First-principles data

Calculations on a surface O atom (bonded to 2 Hf, and to C of the adsorbate; 0.9 Å below the adsorbate-free surface's top heavy atom) beside intact adsorbed CH2 on hydroxyl-covered monoclinic HfO2(-111) with OH densities of 2.3 nm⁻² (terminal) and 2.3 nm⁻² (bridging) (adsorbed at an areal density of 0.76/nm²) with HSE06 ΔSCF on r2SCAN+rVV10 geometries (remark: its lab check passed, but had no case like this; at best metastable, as a reacted form is lower; a bond of the surface opens) yield a BE(O 1s) relative to E_vac of the surface prior to adsorption (single-line experimental calibration) of 536.39 eV and an O 1s binding energy shift relative to the substrate peak of 1.20 eV.